Calculated properties

Sr2MnO4 [I4/mmm]
functional: r2SCAN
remark: not the ground state
largest spin moment on one atom: 2.767 μB
experimental value: ordered moment = 2.42 μB (K2NiF4 type, for Mn, along c, neutron diffraction)

HfZrTiSiO8 [I-4m2]
functional: PBEsol
volume: 11.5 Å³ per atom

BaSrTiO4 [I4mm], (1 0 0) face, 9.8-Å-thick slab
functional: PBE
ionization energy: 3.70 eV

ZrTa2Nb3N6 [Cm]
functional: r2SCAN
density of states within about 0.4 eV of the Fermi level: 0.268 states/eV per atom

AlBN2, sheet
functional: LDA
remark: doubtful: the cell and its end members may not have kept one structure
energy of mixing from BN and AlN as such sheets: 289.1 meV/atom

TaW3GeSi7 [Cm]
functional: PBE
formation energy: -0.30 eV per atom

chalcopyrite AgInS2 [I-42d]
functional: PET-OMat-S (machine-learned potential)
formation energy: -0.45 eV per atom

InGaSb2 [P3m1]
functional: PET-OMAD-S (machine-learned potential)
shear modulus (Hill average): 20.94 GPa
Young's modulus (Hill average): 54.18 GPa
elastic constant C11: 70.82 GPa
elastic constant C12: 31.71 GPa
elastic constant C13: 24.90 GPa
elastic constant C33: 89.76 GPa

LiAuO [I4/mmm], (1 0 0) face, 4.6-Å-thick slab
functional: PBE
surface energy: 1.48 J/m²

HfSnO4 [P21/m], (1 0 0) face, 11.3-Å-thick slab
functional: PBE
ionization energy: 6.92 eV

KCu3S2 [C2/m], (1 0 0) face, 19.8-Å-thick slab
functional: PET-OMAD-S (machine-learned potential)
surface energy: 0.46 J/m²

Sn3Ge5 [P-43m], neutral Sn-on-Ge antisite (next to 1 Ge and 3 Sn), germanium-rich, 32 atoms/cell
functional: PET-OMAD-S (machine-learned potential)
formation energy: -0.02 eV

SiGeO4 [Pnc2]
functional: rSCAN
remark: doubtful: it includes the strain energy of another functional's geometry
formation energy: -2.27 eV per atom

CdZnSn2O6 [R3], neutral Sn-on-Cd antisite, 40-site supercell
functional: HSE06@PBE
theoretical widest gap near the Fermi level: 2.245 eV
theoretical gap between filled and empty levels: 0.991 eV

Sn5Si [P-3m1]
functional: r2SCAN
theoretical gap between filled and empty levels: 0.132 eV

CdCl2-type NiCl2 [R-3m], sheet, 2 layers
functional: PBE
magnetic moment: 0.67 μB per atom